Computed values

SSn2Te (Pm)
functional: PBE
theoretical density: 5.247 g/cc
mean nearest-neighbor separation: 2.794 Å
unit cell dimension a: 4.591 Å
unit cell dimension b: 4.305 Å
c lattice constant: 6.398 Å
lattice angle β of the conventional cell: 96.34 °

CsHgSe3Y (Cmcm), +2% biaxial strain in the (001) plane
functional: r2SCAN
electron effective mass: 0.27 m₀